With rev-vdW-DF2//r²SCAN+rVV10, we obtain for the reaction O-AlCl(OH)* + H2O → O-Al(OH)2* + HCl (co-reactant's ligand exchange; following O-H* + AlCl3 → O-AlCl2* + HCl and then O-AlCl2* + H2O → O-AlCl(OH)* + HCl; the grafted Al is bonded to one O and one OH of the surface) on α-cristobalite SiO$_2$(101) with a single-silanol surface concentration of 4.9 × 10¹⁴ cm⁻² (computational cell spanning 1.63 nm^2) (remark: not checked against measurements) a ΔE$_{ads}$ of the pre-reaction complex (negative when bound) of -0.92 eV, an E$_{rxn}$ (non-interacting reactants to non-interacting products) of 0.32 eV, a net energy change for adsorption plus surface reaction, starting from separated reactants and excluding product desorption of -0.24 eV and a ΔE$_{des}$ (gaseous product) of 0.56 eV.